{"compound": "reaction of HF with SiH2(OH)–Ge(GeH3)3 (model compound for SiGe) that cleaves the Si–Ge linkage in aqueous solution", "system": "3 extra explicit H2O, [etchant] = 1 M, associative pathway", "method": "B3LYP-D4/C-PCM", "remark": "this method missed its lab check; ωB97M-V's barriers for Ge and SiGe are far above those from measured etch rates", "free-energy increase ΔG at 25 °C between the two states identified by ωB97M-V as setting the barrier [kJ mol⁻¹]": 67.3}
{"compound": "reaction of HCl with Ge(OH)2F–OGe(OH)3 (model compound for GeO2) that cleaves the Ge–O linkage in aqueous solution", "system": "microsolvated by 3 additional H2O, c(preassociated etchant) = 1 mol/L, associative path", "method": "B3LYP-D4/C-PCM", "remark": "this method missed its lab check", "free-energy increase ΔG at 25 °C between the two states identified by ωB97M-V as setting the barrier [kJ mol⁻¹]": 13.7}